LDA+U gives Br2 Cl2 K2 Zn1 (space group I4/mmm) an average electron effective mass of 0.44 m_0.